{"formula": "freestanding ZrO2 membrane with (101) faces and 5 cation layers, derived from the tetragonal P42/nmc polymorph", "case": "indexed on a 3.6 × 3.6 × 5.2 Å cell, with 1 H2O taken up on each face per 45 Å² cell", "xc": "r2SCAN+rVV10", "remark": "not checked against measurements", "mean cation–O bond length for 3-coordinate O at the surface [Å]": 2.18, "avg. Bader charge of surface O (CN = 3) [e]": -1.34, "mean cation–O bond length for 4-coordinate O at the surface [Å]": 2.22, "avg. Bader charge of surface O (CN = 4) [e]": -1.34, "average bond length d_avg between surface OH and its 1 coordinating cation [Å]": 2.01, "average Bader charge per surface OH with 1 cation neighbor [e]": -0.65}
{"formula": "a free-standing (101) film of 5 cation layers cut from tetragonal (P42/nmc) Hf0.5Zr0.5O2", "case": "indexed on a 3.6 × 3.6 × 5.2 Å cell, Hf and Zr in alternate planes, in-plane lattice relaxed, with areas as cut, bare", "xc": "r2SCAN+rVV10", "remark": "not checked against measurements", "mean M–(μ_3-O) bond distance on the face with the higher vacuum energy level [Å]": 2.18, "mean Bader charge q_B of oxygen with 3 cation neighbours at the face where the vacuum level is higher [e]": -1.34, "mean M–(μ_4-O) bond distance on the face with the higher vacuum energy level [Å]": 2.19, "mean Bader charge q_B of oxygen with 4 cation neighbours at the face where the vacuum level is higher [e]": -1.34}
{"formula": "freestanding polar orthorhombic (Pmn2_1) HfO2 (110) slab with 5 cation layers", "case": "indexed on a 3.4 × 5.1 × 3.8 Å cell, with 2 H2O taken up on each face per 47 Å² cell", "xc": "r2SCAN+rVV10", "remark": "not checked against measurements; sensitive to the arrangement of H", "mean M–(μ_3-O) bond distance on the face with the higher vacuum energy level [Å]": 2.12, "mean Bader charge q_B of oxygen with 3 cation neighbours at the face where the vacuum level is higher [e]": -1.31, "mean M–(μ_4-O) bond distance on the face with the higher vacuum energy level [Å]": 2.22, "mean Bader charge q_B of oxygen with 4 cation neighbours at the face where the vacuum level is higher [e]": -1.36, "mean bond length of OH with 1 nearest-neighbour cation at the face of higher vacuum energy [Å]": 2.05, "average net Bader charge of OH with 1 cation neighbor at the higher-vacuum-level surface [e]": -0.66}